DFT results

When Os1 P1 Zr1 (P-62m, hexagonal) is calculated with DFT (r2SCAN), the nearest neighbours (Os–P) is 2.47 Å and the nearest neighbours (Zr–P) is 2.68 Å. We ran r2SCAN+U on Ni5GeO4(BO3)2 (Pmc21) and found that its nearest neighbours (B–O) is 1.35 Å, its nearest neighbours (Ni–O) is 1.87 Å and its nearest neighbours (Ge–O) is 1.91 Å. We ran DFT (r2SCAN) on FeCoRh4Ga2 (P4/mmm) and found that its nearest neighbours (Fe–Rh) is 2.58 Å, its nearest neighbours (Rh–Ga) is 2.58 Å and its nearest neighbours (Co–Rh) is 2.59 Å. When Mo1 Ti3 V1 (P21/m, monoclinic) is calculated with DFT (r2SCAN), the nearest neighbours (V–Mo) is 2.55 Å and the nearest neighbours (Ti–Mo) is 2.64 Å. We ran r2SCAN+U on Fe1 Li1 O9 P3 (P212121, orthorhombic) and found that its nearest neighbours (P–O) is 1.48 Å, its nearest neighbours (Li–O) is 2.01 Å and its nearest neighbours (Fe–O) is 2.06 Å. We ran DFT (r2SCAN) on B2 Ir1 N2 Ni1 Y2 (P-4m2, tetragonal) and found that its nearest neighbours (B–N) is 1.49 Å, its nearest neighbours (Ir–B) is 2.15 Å, its nearest neighbours (Ni–B) is 2.15 Å and its nearest neighbours (Y–N) is 2.32 Å. We ran r2SCAN+U on Cs2 Mn1 Np1 O6 (I4/mmm, tetragonal) and found that its nearest neighbours (Np–O) is 1.86 Å, its nearest neighbours (Mn–O) is 1.89 Å and its nearest neighbours (Cs–O) is 2.96 Å. When Ca2 Cu1 Pd2 (Immm, orthorhombic) is calculated with DFT (r2SCAN), the nearest neighbours (Pd–Cu) is 2.56 Å and the nearest neighbours (Ca–Pd) is 2.96 Å. We ran r2SCAN+rVV10 on Ag1 Au2 P1 S4 (I222, orthorhombic) and found that its nearest neighbours (P–S) is 2.08 Å, its nearest neighbours (Au–S) is 2.33 Å and its nearest neighbours (Ag–S) is 2.61 Å. We ran DFT (r2SCAN) on Ag4 Au5 Bi1 (P4/mmm, tetragonal) and found that its nearest neighbours (Ag–Au) is 2.85 Å and its nearest neighbours (Au–Bi) is 3.14 Å. We ran DFT (r2SCAN) on Nb2 Si2 Ti1 (P4/mbm, tetragonal) and found that its nearest neighbours (Si–Si) is 2.40 Å, its nearest neighbours (Nb–Si) is 2.58 Å and its nearest neighbours (Ti–Si) is 2.63 Å. We ran DFT (r2SCAN) on Ni4CuIn (F-43m) and found that its nearest neighbours (Ni–Ni) is 2.35 Å, its nearest neighbours (Ni–Cu) is 2.77 Å and its nearest neighbours (Ni–In) is 2.77 Å. When Na2InPuBr6 (R3) is calculated with r2SCAN+rVV10, the nearest neighbours (Pu–Br) is 2.88 Å, the nearest neighbours (Na–Br) is 2.89 Å and the nearest neighbours (In–Br) is 3.17 Å. We ran DFT (r2SCAN) on HfNiZn5 (P4/mmm) and found that its nearest neighbours (Ni–Zn) is 2.43 Å, its nearest neighbours (Zn–Zn) is 2.54 Å and its nearest neighbours (Hf–Zn) is 2.78 Å. When CaNiAl3 (I4mm) is calculated with DFT (r2SCAN), the nearest neighbours (Ni–Al) is 2.36 Å and the nearest neighbours (Ca–Al) is 3.12 Å. When Cr2 O4 Ti1 (I41/amd, tetragonal) is calculated with r2SCAN+U, the nearest neighbours (Ti–O) is 1.83 Å and the nearest neighbours (Cr–O) is 2.01 Å. We ran r2SCAN+U on F6 Mg1 O2 V2 (P1, triclinic) and found that its nearest neighbours (V–O) is 1.64 Å, its nearest neighbours (Mg–F) is 1.89 Å and its nearest neighbours (V–F) is 1.89 Å. When O1 Se1 Sr1 Zn1 (Pnma, orthorhombic) is calculated with DFT (r2SCAN), the nearest neighbours (Zn–O) is 1.93 Å, the nearest neighbours (Sr–O) is 2.43 Å and the nearest neighbours (Zn–Se) is 2.52 Å. We ran r2SCAN+U on FeTi(PO4)2 (P21/m) and found that its nearest neighbours (P–O) is 1.49 Å, its nearest neighbours (Ti–O) is 1.89 Å and its nearest neighbours (Fe–O) is 1.96 Å. We ran DFT (r2SCAN) on Au1 Pt2 Rh1 (P4/mmm, tetragonal) and found that its nearest neighbours (Rh–Pt) is 2.73 Å and its nearest neighbours (Au–Au) is 2.79 Å. We ran r2SCAN+rVV10 on C9H10EuNO12 (P-1, triclinic) and found that its nearest neighbours (H–O) is 0.98 Å, its nearest neighbours (H–C) is 1.09 Å, its nearest neighbours (C–O) is 1.23 Å, its nearest neighbours (N–C) is 1.33 Å, its nearest neighbours (C–C) is 1.39 Å and its nearest neighbours (Eu–O) is 2.36 Å. When Li1 Ni1 O10 Si4 (P2/c, monoclinic) is calculated with r2SCAN+U, the nearest neighbours (Si–O) is 1.61 Å, the nearest neighbours (Ni–O) is 1.83 Å and the nearest neighbours (Li–O) is 1.91 Å. When Yb3Pd4 (R-3) is calculated with DFT (r2SCAN), the nearest neighbours (Pd–Pd) is 2.85 Å and the nearest neighbours (Yb–Pd) is 2.85 Å. When Ba2 Ca9 Sr3 (Immm, orthorhombic) is calculated with DFT (r2SCAN), the nearest neighbours (Ca–Ca) is 3.71 Å, the nearest neighbours (Sr–Sr) is 3.82 Å, the nearest neighbours (Sr–Ca) is 3.99 Å and the nearest neighbours (Ba–Sr) is 4.01 Å.